| compound | system | theory | remark | Co 2p3/2 binding energy (referenced to the Fermi level, calibrated to one measured line) [eV] |
|---|---|---|---|---|
| CoSi2(111) without adsorbates, its outer trilayer consisting of one Co plane between two Si planes | surface Co atom (bonded to 7 Si, and to N of the adsorbate; 0.2 Å below the adsorbate-free surface's top heavy atom) beside intact adsorbed N2, adsorbate coverage of 0.91 per nm² | PBEsol ΔSCF on r²SCAN+rVV10 geometries | its lab check passed, but had no case like this; its calibration, in a metal, may not carry over | 778.73 |